We ran r²SCAN on Ni4PdAlP (space group P4/mmm) and found that its intraband plasma frequency is 3.17 eV, its Fermi velocity v_F (rms) is 5.43 ×10⁵ m/s, its ρ_0λ product is 28.4 ×10⁻¹⁶ Ω m², its minimum unscreened plasma frequency is 2.96 eV, its Drude plasma energy (maximum over directions) is 3.56 eV and its ρλ product along the best axis is 21.5 ×10⁻¹⁶ Ω m².
We ran r²SCAN on La4CuZn3 (space group P4/mmm, No. 123) and found that its intraband plasma frequency is 4.03 eV, its Fermi velocity v_F (rms) is 4.16 ×10⁵ m/s, its ρ_0λ product is 15.9 ×10⁻¹⁶ Ω m², its minimum unscreened plasma frequency is 3.16 eV, its Drude plasma energy (maximum over directions) is 4.40 eV and its ρλ product along the best axis is 13.5 ×10⁻¹⁶ Ω m².
When Sc3MgCo8 (space group R3m, No. 160) is calculated with r²SCAN, the intraband plasma frequency is 3.21 eV, the Fermi velocity v_F (rms) is 2.23 ×10⁵ m/s, the ρ_0λ product is 13.7 ×10⁻¹⁶ Ω m², the minimum unscreened plasma frequency is 2.79 eV, the Drude plasma energy (maximum over directions) is 3.41 eV and the ρλ product along the best axis is 12.3 ×10⁻¹⁶ Ω m².
When MoFe2Rh5 (space group I4/mmm, No. 139) is calculated with r²SCAN, the intraband plasma frequency is 3.48 eV, the Fermi velocity v_F (rms) is 3.21 ×10⁵ m/s, the ρ_0λ product is 15.5 ×10⁻¹⁶ Ω m², the minimum unscreened plasma frequency is 2.05 eV, the Drude plasma energy (maximum over directions) is 4.01 eV and the ρλ product along the best axis is 11.7 ×10⁻¹⁶ Ω m².
When PdAgAu6 (space group P4/mmm, No. 123) is calculated with r²SCAN, the intraband plasma frequency is 7.00 eV, the Fermi velocity v_F (rms) is 10.7 ×10⁵ m/s, the ρ_0λ product is 11.6 ×10⁻¹⁶ Ω m², the minimum unscreened plasma frequency is 6.78 eV, the Drude plasma energy (maximum over directions) is 7.10 eV and the ρλ product along the best axis is 11.2 ×10⁻¹⁶ Ω m².
We ran r²SCAN on SrCaSbF2 (space group I4mm, No. 107) and found that its intraband plasma frequency is 4.49 eV, its Fermi velocity v_F (rms) is 10.9 ×10⁵ m/s, its ρ_0λ product is 26.4 ×10⁻¹⁶ Ω m², its minimum unscreened plasma frequency is 0.19 eV, its Drude plasma energy (maximum over directions) is 5.50 eV and its ρλ product along the best axis is 17.6 ×10⁻¹⁶ Ω m².
When Ru6CuP4 (space group P-6m2, No. 187) is calculated with r²SCAN, the intraband plasma frequency is 2.81 eV, the Fermi velocity v_F (rms) is 3.37 ×10⁵ m/s, the ρ_0λ product is 22.4 ×10⁻¹⁶ Ω m², the minimum unscreened plasma frequency is 2.22 eV, the Drude plasma energy (maximum over directions) is 3.73 eV and the ρλ product along the best axis is 12.4 ×10⁻¹⁶ Ω m².
When BaPdAuSn2 (space group P4/nmm, No. 129) is calculated with r²SCAN, the intraband plasma frequency is 4.77 eV, the Fermi velocity v_F (rms) is 6.80 ×10⁵ m/s, the ρ_0λ product is 15.3 ×10⁻¹⁶ Ω m², the minimum unscreened plasma frequency is 3.27 eV, the Drude plasma energy (maximum over directions) is 5.37 eV and the ρλ product along the best axis is 12.2 ×10⁻¹⁶ Ω m².
We ran r²SCAN on NiPd5Zn6 (space group Cmmm, No. 65) and found that its intraband plasma frequency is 6.85 eV, its Fermi velocity v_F (rms) is 10.5 ×10⁵ m/s, its ρ_0λ product is 11.5 ×10⁻¹⁶ Ω m², its minimum unscreened plasma frequency is 5.79 eV, its Drude plasma energy (maximum over directions) is 8.47 eV and its ρλ product along the best axis is 7.62 ×10⁻¹⁶ Ω m².
When CaAu10Bi (space group Pmmm) is calculated with r²SCAN, the intraband plasma frequency is 4.44 eV, the Fermi velocity v_F (rms) is 6.70 ×10⁵ m/s, the ρ_0λ product is 17.9 ×10⁻¹⁶ Ω m², the minimum unscreened plasma frequency is 3.71 eV, the Drude plasma energy (maximum over directions) is 5.35 eV and the ρλ product along the best axis is 13.3 ×10⁻¹⁶ Ω m².
When MoSb2S (space group C2/m, No. 12) is calculated with r²SCAN, the intraband plasma frequency is 2.27 eV, the Fermi velocity v_F (rms) is 5.78 ×10⁵ m/s, the ρ_0λ product is 68.6 ×10⁻¹⁶ Ω m², the minimum unscreened plasma frequency is 0.37 eV, the Drude plasma energy (maximum over directions) is 3.71 eV and the ρλ product along the best axis is 28.9 ×10⁻¹⁶ Ω m².
We ran r²SCAN on ordered Sc1.5Al0.5N (space group P6_3/mmc, No. 194) and found that its intraband plasma frequency is 3.96 eV, its Fermi velocity v_F (rms) is 4.94 ×10⁵ m/s, its ρ_0λ product is 16.3 ×10⁻¹⁶ Ω m², its minimum unscreened plasma frequency is 1.41 eV, its Drude plasma energy (maximum over directions) is 4.74 eV and its ρλ product along the best axis is 11.6 ×10⁻¹⁶ Ω m².
We ran r²SCAN on Sr2Ga5Sn (space group Cmcm) and found that its intraband plasma frequency is 2.98 eV, its Fermi velocity v_F (rms) is 5.17 ×10⁵ m/s, its ρ_0λ product is 31.5 ×10⁻¹⁶ Ω m², its minimum unscreened plasma frequency is 2.54 eV, its Drude plasma energy (maximum over directions) is 3.70 eV and its ρλ product along the best axis is 22.0 ×10⁻¹⁶ Ω m².
We ran r²SCAN on Ca2Zn5Ge3 (space group P-4m2) and found that its intraband plasma frequency is 4.43 eV, its Fermi velocity v_F (rms) is 6.93 ×10⁵ m/s, its ρ_0λ product is 18.9 ×10⁻¹⁶ Ω m², its minimum unscreened plasma frequency is 2.58 eV, its Drude plasma energy (maximum over directions) is 5.10 eV and its ρλ product along the best axis is 14.8 ×10⁻¹⁶ Ω m².
When Sr3Rh4Si4 (space group Immm, No. 71) is calculated with r²SCAN, the intraband plasma frequency is 3.24 eV, the Fermi velocity v_F (rms) is 5.01 ×10⁵ m/s, the ρ_0λ product is 25.5 ×10⁻¹⁶ Ω m², the minimum unscreened plasma frequency is 1.85 eV, the Drude plasma energy (maximum over directions) is 4.34 eV and the ρλ product along the best axis is 15.5 ×10⁻¹⁶ Ω m².
We ran r²SCAN on LaScIr2Al (space group I-4m2, No. 119) and found that its intraband plasma frequency is 3.76 eV, its Fermi velocity v_F (rms) is 4.17 ×10⁵ m/s, its ρ_0λ product is 15.9 ×10⁻¹⁶ Ω m², its minimum unscreened plasma frequency is 3.60 eV, its Drude plasma energy (maximum over directions) is 3.84 eV and its ρλ product along the best axis is 15.2 ×10⁻¹⁶ Ω m².
When Cu2RhGa (space group F-43m, No. 216) is calculated with r²SCAN, the intraband plasma frequency is 7.04 eV, the Fermi velocity v_F (rms) is 7.30 ×10⁵ m/s and the ρ_0λ product is 7.93 ×10⁻¹⁶ Ω m².
When CaMoB4 (space group P6/mmm, No. 191) is calculated with r²SCAN, the intraband plasma frequency is 4.63 eV, the Fermi velocity v_F (rms) is 6.49 ×10⁵ m/s, the ρ_0λ product is 15.2 ×10⁻¹⁶ Ω m², the minimum unscreened plasma frequency is 2.58 eV, the Drude plasma energy (maximum over directions) is 5.37 eV and the ρλ product along the best axis is 11.5 ×10⁻¹⁶ Ω m².
We ran r²SCAN on Mg2Ir3Zn6 (space group C2/m, No. 12) and found that its intraband plasma frequency is 4.39 eV, its Fermi velocity v_F (rms) is 5.25 ×10⁵ m/s, its ρ_0λ product is 14.2 ×10⁻¹⁶ Ω m², its minimum unscreened plasma frequency is 3.11 eV, its Drude plasma energy (maximum over directions) is 5.34 eV and its ρλ product along the best axis is 9.95 ×10⁻¹⁶ Ω m².
We ran r²SCAN on LaPd2Al2 (space group P4/nmm, No. 129) and found that its intraband plasma frequency is 4.31 eV, its Fermi velocity v_F (rms) is 4.39 ×10⁵ m/s, its ρ_0λ product is 12.8 ×10⁻¹⁶ Ω m², its minimum unscreened plasma frequency is 2.71 eV, its Drude plasma energy (maximum over directions) is 4.91 eV and its ρλ product along the best axis is 9.74 ×10⁻¹⁶ Ω m².
When CrNiAs (space group Pnma) is calculated with r²SCAN, the intraband plasma frequency is 2.06 eV, the Fermi velocity v_F (rms) is 3.37 ×10⁵ m/s, the ρ_0λ product is 41.5 ×10⁻¹⁶ Ω m², the minimum unscreened plasma frequency is 1.85 eV, the Drude plasma energy (maximum over directions) is 2.27 eV and the ρλ product along the best axis is 34.4 ×10⁻¹⁶ Ω m².
We ran r²SCAN on SrZn2Ge2 (space group C2/m) and found that its intraband plasma frequency is 1.69 eV, its Fermi velocity v_F (rms) is 4.96 ×10⁵ m/s, its ρ_0λ product is 94.2 ×10⁻¹⁶ Ω m², its minimum unscreened plasma frequency is 1.64 eV, its Drude plasma energy (maximum over directions) is 1.76 eV and its ρλ product along the best axis is 89.7 ×10⁻¹⁶ Ω m².
We ran r²SCAN on Rh6In5Ga (space group Cmmm, No. 65) and found that its intraband plasma frequency is 4.47 eV, its Fermi velocity v_F (rms) is 4.49 ×10⁵ m/s, its ρ_0λ product is 15.1 ×10⁻¹⁶ Ω m², its minimum unscreened plasma frequency is 4.36 eV, its Drude plasma energy (maximum over directions) is 4.59 eV and its ρλ product along the best axis is 13.5 ×10⁻¹⁶ Ω m².
We ran r²SCAN on MgRh3(SO4)6 (space group R3, No. 146) and found that its intraband plasma frequency is 0.35 eV, its Fermi velocity v_F (rms) is 0.40 ×10⁵ m/s, its ρ_0λ product is 178 ×10⁻¹⁶ Ω m², its minimum unscreened plasma frequency is 0.32 eV, its Drude plasma energy (maximum over directions) is 0.36 eV and its ρλ product along the best axis is 166 ×10⁻¹⁶ Ω m².
We ran r²SCAN on CrB-type NbB (space group Cmcm) and found that its intraband plasma frequency is 4.91 eV, its Fermi velocity v_F (rms) is 6.82 ×10⁵ m/s, its ρ_0λ product is 14.4 ×10⁻¹⁶ Ω m², its minimum unscreened plasma frequency is 4.20 eV, its Drude plasma energy (maximum over directions) is 5.28 eV and its ρλ product along the best axis is 12.7 ×10⁻¹⁶ Ω m².
We ran r²SCAN on ZrZnSb2 (space group P4/mmm) and found that its intraband plasma frequency is 5.20 eV, its Fermi velocity v_F (rms) is 8.29 ×10⁵ m/s, its ρ_0λ product is 15.9 ×10⁻¹⁶ Ω m², its minimum unscreened plasma frequency is 4.73 eV, its Drude plasma energy (maximum over directions) is 6.03 eV and its ρλ product along the best axis is 12.4 ×10⁻¹⁶ Ω m².
We ran r²SCAN on Ti5P3 (space group P63/mcm) and found that its intraband plasma frequency is 2.50 eV, its Fermi velocity v_F (rms) is 1.98 ×10⁵ m/s, its ρ_0λ product is 17.9 ×10⁻¹⁶ Ω m², its minimum unscreened plasma frequency is 2.05 eV, its Drude plasma energy (maximum over directions) is 3.21 eV and its ρλ product along the best axis is 11.9 ×10⁻¹⁶ Ω m².
When Ce4Fe3B6 (space group R-3m, No. 166) is calculated with r²SCAN, the intraband plasma frequency is 1.42 eV, the Fermi velocity v_F (rms) is 1.32 ×10⁵ m/s and the ρ_0λ product is 36.4 ×10⁻¹⁶ Ω m².
We ran r²SCAN on Ba2Au4InGa3 (space group P-4m2, No. 115) and found that its intraband plasma frequency is 4.53 eV, its Fermi velocity v_F (rms) is 5.71 ×10⁵ m/s, its ρ_0λ product is 15.5 ×10⁻¹⁶ Ω m², its minimum unscreened plasma frequency is 3.94 eV, its Drude plasma energy (maximum over directions) is 4.80 eV and its ρλ product along the best axis is 12.8 ×10⁻¹⁶ Ω m².
We ran r²SCAN on Zn3Sn (space group P-1, No. 2) and found that its intraband plasma frequency is 5.32 eV, its Fermi velocity v_F (rms) is 9.21 ×10⁵ m/s, its ρ_0λ product is 17.4 ×10⁻¹⁶ Ω m², its minimum unscreened plasma frequency is 3.75 eV, its Drude plasma energy (maximum over directions) is 6.52 eV and its ρλ product along the best axis is 12.5 ×10⁻¹⁶ Ω m².
When In4Sn3 (space group P2_1/m, No. 11) is calculated with r²SCAN, the intraband plasma frequency is 6.89 eV, the Fermi velocity v_F (rms) is 10.1 ×10⁵ m/s, the ρ_0λ product is 11.3 ×10⁻¹⁶ Ω m², the minimum unscreened plasma frequency is 6.23 eV, the Drude plasma energy (maximum over directions) is 7.77 eV and the ρλ product along the best axis is 9.11 ×10⁻¹⁶ Ω m².
When Ba6Al5N (space group R-3c, No. 167) is calculated with r²SCAN, the intraband plasma frequency is 0.91 eV, the Fermi velocity v_F (rms) is 1.52 ×10⁵ m/s, the ρ_0λ product is 98.3 ×10⁻¹⁶ Ω m², the minimum unscreened plasma frequency is 0.76 eV, the Drude plasma energy (maximum over directions) is 1.16 eV and the ρλ product along the best axis is 64.4 ×10⁻¹⁶ Ω m².